DFT results

formula	space group	method	bulk elastic modulus [GPa]
cubic VCo2Si	#225	DFT-r2SCAN	241
monoclinic YSi2 (yttrium disilicide)	#12	DFT-PBEsol	96